With WC, we obtain for a neutral W vacancy ($\mathrm{V_{W}}$) (site 1 of 2) in Nb$_{2}$W$_{2}$MoC$_{5}$ (space group P3m1) (40-atom cell, from the pure elements) (remark: doubtful: it includes the strain energy of another functional's geometry) a defect formation enthalpy ΔH$_{f}$ of 6.19 eV.
Calculations on a F-on-O substitution ($\mathrm{F_{O}}$) (site 1 of 3) in ruthenium dioxide (space group C2/m) (1 in 24) with HSE06 hybrid DFT yield a substitution energy E$_{sub}$ of -0.88 eV.
Calculations on the (001) face of NbCoGe (space group Pnma) (7.1 Å film) with vdW-DF3-opt2 yield a workfunction of 4.36 eV.
With r²SCAN+D4, we obtain for In5Ga3Se8 (space group Pm) a theoretical widest band gap in the vicinity of the Fermi level of 0.854 eV and a theoretical highest occupied to lowest unoccupied eigenvalue gap of 0.854 eV.
With WC, we obtain for the (0001) face of ZrCu$_{3}$ (space group P6$_{3}$/mmc) (10.4 Å film) a density of states N(E) averaged over approximately E$_{F}$ ± 0.2 eV of 0.767 states/eV per atom.
Calculations on Mg$_{2}$Rh$_{2}$Al (space group P4/mbm) with vdW-DF-cx yield a density of states N(E) averaged over approximately E$_{F}$ ± 0.4 eV of 0.272 states/eV per atom.
With DFT (PBEsol), we obtain for MgYCo2Cu2 (space group Imm2) (remark: doubtful: the cell and its end members may not have kept one structure) an E$_{mix}$ (ref. MgYCu$_{4}$ and MgYCo$_{4}$, both F$\bar{4}$3m) of 36.54 meV/atom.
With HSE06 hybrid DFT, we obtain for NaRhSe$_{2}$ (space group R$\bar{3}$m) a theoretical band gap of 1.63 eV.
With DFT (PBEsol), we obtain for the (100) surface of Nb5Au (space group Cmmm) (4.6 Å film) a density of states N(E) averaged over approximately E$_{F}$ ± 0.2 eV of 1.145 states/eV per atom.
With HSE06 hybrid DFT, we obtain for a Se-on-N substitution ($\mathrm{Se_{N}}$) in CN (space group Pnnm) (1 in 32) a substitution energy E$_{sub}$ of 9.50 eV.
Calculations on Mg$_{3}$SnSTe$_{3}$ (space group Cm) with WC yield a ΔE$_{f}$ of -0.82 eV/atom.
Calculations on the (110) surface of BeTlCl3 (space group C2/m) (13.6 Å film) with r²SCAN+rVV10 yield a theoretical band gap of 4.59 eV.